Calculated properties

r2SCAN on r2SCAN+rVV10 geometries run on clean (001)-oriented monoclinic HfO₂ surface, surface Hf atom (bonded to 6 O, and to C of the adsorbate; 0.8 Å below the adsorbate-free surface's top heavy atom) beside reacted AlMe3 (split into C2H6Al (on Hf and O) and CH3 (on Hf)), 0.95 nm⁻² coverage (remark: the surface is metastable, as it has a lower form; other products may be lower) finished: Bader charge of Hf (ground state) = 2.58 e, Bader charge of Hf (with the core hole, counting its charge) = 2.67 e